r2SCAN+rVV10 predicts that a SrSn(001)/Rb2S(111) stack, coincidence cell 2 has a shortest distance across of 2.87 Å and an interface dipole of 2.13 eV. r2SCAN+rVV10 with HSE06 band edges predicts that Pnma NiSi(001) on P4/nmm LaOCl(001) (remark: this method failed a lab check: a barrier's change between two metals on one substrate) has an electron barrier of 1.73 eV and a hole barrier of 3.87 eV. r2SCAN+rVV10 with HSE06 band edges gives a MgV2O6(10-1)/hexagonal CdSe(10-10) stack a valence offset (film less substrate) of -2.65 eV and a conduction offset (film less substrate) of -0.129 eV. r2SCAN+rVV10 gives a CoSi2(111)/Sb2TeSe2(0001) stack a shortest distance across of 3.00 Å. r2SCAN+rVV10 gives a RuB2(110)/WC(10-11) stack a work of separation of 5.04 J/m², a shortest distance across of 1.65 Å and a contact potential of 1.19 eV. r2SCAN+rVV10 with HSE06 band edges predicts that a CuNbO3(110)/GaSb(110) stack has a valence offset (film less substrate) of -1.87 eV and a conduction offset (film less substrate) of -0.246 eV. r2SCAN+rVV10 with HSE06 band edges gives the monolayer ZrSe2/Tl(0001) interface (remark: this method failed a lab check: a barrier's change between two contacts, against spectra) an electron barrier of 0.209 eV and a hole barrier of 0.833 eV. r2SCAN+rVV10 predicts that a RbDyS2(10-14)/BaI2(001) stack has a work of separation of 0.544 J/m², a shortest distance across of 3.13 Å and an interface dipole of -0.274 eV. r2SCAN+rVV10 predicts that Pmc21 ScAlN2(100) [wurtzite (11-20)] on P21 HfZrO4(102) [ferroelectric hafnia (210)], fit 3 has a work of separation of 2.08 J/m², a shortest distance across of 1.82 Å and an interface dipole of 0.556 eV. r²SCAN predicts that MoGe (P2_13) has a bulk modulus of 201 GPa. r²SCAN gives La4Ni2InB6 (R-3m) a bulk modulus of 88 GPa. r2SCAN+rVV10 with HSE06 band edges gives an As2Te3(001)/DyCl3(001) stack (remark: 4f levels left out) a valence offset (film less substrate) of 3.74 eV and a conduction offset (film less substrate) of -0.381 eV. r2SCAN+rVV10 predicts that a PbSe(100)/As2Te3(201) stack, coincidence cell 2 has a work of separation of 0.303 J/m², a shortest distance across of 3.27 Å and an interface dipole of 0.000603 eV. r2SCAN+rVV10 predicts that a NbRu(111)/PbClF(001) stack, coincidence cell 2 (remark: this method failed a lab check: work of separation) has a work of separation of 1.32 J/m². r2SCAN+rVV10 with HSE06 band edges predicts that P-4m2 AlInP2(001) [zincblende (100)] on Pnma BiCuS2(001) has a valence offset (film less substrate) of 0.748 eV and a conduction offset (film less substrate) of 1.73 eV. r2SCAN+rVV10 gives P63/mmc LaSeF(10-12) on P4mm BaTiO3(110), fit 2 a work of separation of 1.44 J/m², a shortest distance across of 2.23 Å and an interface dipole of 0.294 eV.